Computed values

* HfSn2SiO8 (Cmmm): revTPSS hole effective mass mh* harmonically averaged over directions 1.790 m_0
* orthorhombic diniobium pentoxide (Nb₂O₅) (#65): DFT (PBEsol) D_calc 4.590 g/cm³, ⟨dNN⟩ 1.930 angstrom, unit-cell parameter a 3.828 angstrom, lattice parameter b 13.03 angstrom, c-axis lattice parameter 3.854 angstrom, mean distance d_avg of the 6 nearest atoms from the Nb site 1.988 angstrom; vs experiment: Nb2O5 (phase not stated): density = 4.55 g/cm³
* Ge2SSe (R-3m): DFT (PBE) enthalpy of formation -0.22 eV atom⁻¹
* tetragonal Zr₂SrBaO₆ (#123): optB88-vdW (remark: doubtful: it includes the strain energy of another functional's geometry) enthalpy of formation -3.64 eV atom⁻¹
* C15 Laves phase Pd₂Ba (#227): r2SCAN meta-GGA volume per atom 21.5 Å³ per atom
* TaSi2 (I4/mmm): DFT-LDA mean density of states in a window of roughly ±0.2 eV centred on EF 0.275 states/eV per atom, average band velocity magnitude at EF 7.655 10⁵ m/s
* monoclinic Pd₄GeSi (#12), -1.2% biaxial strain in the (001) plane: DFT (PBEsol) volume per atom 15.5 Å³ per atom
* orthorhombic tridymite (silicon(IV) oxide) (#20), +2.25% shear strain between [001] and [010]: MACE-MPA-0 (machine-learned potential) strain energy 0.920 meV per atom, shearing stress 0.824 GPa